First-principles data

Q: What does DFT (r2SCAN) give for CuPtBaSb2 [P4/nmm, tetragonal]?
A: The heat of formation is -0.75 eV/atom.

Task: estimate the DFT (r2SCAN) result for K2AgAl3F12 [R-3m].
Answer: heat of formation -3.42 eV/atom

Q: What does DFT (r2SCAN) give for TiZr6Sb2 [P-62m, hexagonal]?
A: The heat of formation is -0.49 eV/atom.

Q: What does r²SCAN+U+rVV10 give for AuFeBr4 [P-42c, tetragonal]?
A: The heat of formation is -0.36 eV/atom.